Simulation summary

Ba2CaS3 (Immm), (100) surface, 8.6 Å film
functional: r2SCAN
ionization potential: 4.14 eV

HfS2Br2, Te substituting for S (site 2 of 2) in a sheet, 1 in 12
functional: LDA
remark: doubtful: it includes the strain energy of another functional's geometry
substitution energy: 1.04 eV

MgSn4Te5 (magnesium tin telluride) (C2/m), neutral missing Te atom (site 1 of 3), 30-atom cell
functional: HLE16
calculated widest gap near the Fermi level: 0.412 eV
calculated gap between filled and empty levels: 0.412 eV

intermetallic V3W5 (Im-3m), Zr on the W site (next to 8 W), 1 in 20
functional: PBEsol
substitution energy: 1.37 eV

Zr2Zn2GaAl (P-6m2), (11-20) surface, 8.5 Å film
functional: r2SCAN-L
calculated band gap: 0.00 eV

intermetallic TiTaIr2 (P4/mmm), neutral antisite Ir on the Ti sublattice, 32-atom cell
functional: r2SCAN
density of states within about 0.4 eV of the Fermi level: 0.517 states/eV per atom

Cu2FeAlO4 (copper iron aluminum oxide) (P-3m1), (10-10) face, 4.9 Å film
functional: r2SCAN
electron affinity: 4.52 eV

intermetallic LaPdHg (P-62m)
functional: HSE06
remark: doubtful: it includes the strain energy of another functional's geometry
formation energy: -0.87 eV per atom

MgLaAgSi2 (magnesium lanthanum silver silicide) (I-4m2), neutral antisite Ag on the La sublattice, 25-atom cell
functional: PBEsol
density of states within about 0.4 eV of the Fermi level: 0.335 states/eV per atom

Mg2MnI6 (magnesium manganese iodide), neutral missing Mg atom in a sheet, 36-atom cell
functional: vdW-DF-C09
calculated widest gap near the Fermi level: 1.185 eV
calculated gap between filled and empty levels: 0.000 eV

BaSrO2 (barium strontium oxide) (P4/mmm)
functional: MACE-MPA-0+D3(BJ) (machine-learned potential)
elastic constant C44: 41.19 GPa
Poisson's ratio (Hill average): 0.257
longitudinal speed of sound in a polycrystal: 5.024 km/s
transverse speed of sound in a polycrystal: 2.872 km/s
elastic Debye temperature: 353.9 K

Ga4Al3InAs6Sb2 (Cm)
functional: r2SCAN
mean distance from Al to its 4 nearest neighbours: 2.522 Å
mean distance from In to its 4 nearest neighbours: 2.632 Å

intermetallic Pt2Ni3Al5(110) surface (P2/m), 8.2 Å film
functional: r2SCAN
mean distance to the nearest neighbour: 2.427 Å
distance between the film's outermost nuclei: 7.317 Å
shortest distance between two atoms: 2.304 Å

IrGe2 (iridium germanide) (Fm-3m), (110) face, 12.5 Å film
functional: r2SCAN
surface energy: 1.11 J/m²

intermetallic WMo8Pt3 (P2/m), neutral missing Mo atom (site 1 of 5), 24-atom cell
functional: HSE06
density of states within about 0.4 eV of the Fermi level: 0.686 states/eV per atom

TlCuHfS3 (Cmcm)
functional: PET-OMAD-S (machine-learned potential)
volume: 20.4 Å³ per atom

TiCu3S4 (P-43m), Se substituting for S, 1 in 16
functional: HSE06
density of states within about 0.4 eV of the Fermi level: 0.597 states/eV per atom

intermetallic Ni8In(110) surface (I4/mmm), 10.7 Å film
functional: LDA
net magnetic moment: 0.37 μB per atom

HfZrCS (P6_3mc)
functional: r2SCAN
lattice constant a: 3.403 Å
lattice constant c: 12.12 Å

RuRhCoAl (P3m1)
functional: LDA
density of states within about 0.2 eV of the Fermi level: 1.063 states/eV per atom
mean Fermi velocity: 2.511 10⁵ m/s
spin polarisation near the Fermi level: -20.71 %
largest spin moment on one atom: 1.629 μB

intermetallic CaY2Ru (P4/mmm)
functional: HSE06
calculated band gap: 0.00 eV

CrB-type ScSi (Cmcm), Bi substituting for Sc, 7.14% Bi
functional: rMS-RPBEl
density of states within about 0.4 eV of the Fermi level: 0.490 states/eV per atom

intermetallic Y4Ag3Ga (R-3m), neutral missing Ag atom (site 1 of 2), 32-atom cell
functional: PBEsol
density of states within about 0.4 eV of the Fermi level: 0.905 states/eV per atom

V10Mn (C2/m), (001) surface, 14.6 Å film
functional: r2SCAN+rVV10
density of states within about 0.2 eV of the Fermi level: 1.404 states/eV per atom